Calculated properties

The etch step (*Ge)2(*GeH)SiH + F2(g) → (*Ge)(*GeH)SiHF + *GeF (F2 breaking the Si-Ge back bond) on H/Si0.5Ge0.5(100)-(2×1) at a coverage of one H on each dimer atom (attack on the 2.39 Å bond of the Si with pre-reaction bonds to H (1.49 Å) and Ge (2.38, 2.39, 2.45 Å), in a cell of 1.22 nm²) was studied in r2SCAN+rVV10 (remark: one random arrangement of the alloy), where its zero-point correction to the reaction energy (from the separated reactants to the product) equals 0.06 eV.